Calculated properties

crystal & system & method & remark & distance from the attacked Ca to the leaving O [Å] & distance from the attacked Ca to the molecule's attacking H [Å] & distance from the molecule's attacking H to the transferred H [Å] & distance from the leaving O to the transferred H [Å] \\
\hline
non-crystalline CaMgSi$_{2}$O$_{6}$ & reaction Ca-O + H2 → Ca-H + H-O of one molecule with one Ca-O bond, at one 2.45 Å bond picked for a low product, with the attacked Ca bonded to 5 O, and the leaving O to 1 Si, 1 Mg and 1 Ca at angles of 98° and 137° to the bond, with the molecule beside it, before it reacts & r2SCAN+rVV10 & a learned potential made the glass; other bonds change too & 2.42 & 3.54 & 0.75 & 5.70 \\